Zn2TaN3 (Cmc21) by r2SCAN+rVV10, without spin-orbit coupling, over all directions -> conduction-band effective mass 0.79 mₑ
WNiP8 (P-31c), (0001) surface by r2SCAN -> r2SCAN energy change on adsorption of H<sub>2</sub>S without dissociation -0.97 eV
WBaTeO<sub>5</sub>F<sub>2</sub> (P2<sub>1</sub>/c) by r2SCAN -> electronic contribution to the dielectric constant from r2SCAN 3.61
GdHg5 (Cmmm) by r2SCAN -> volume per atom 24 A^3/atom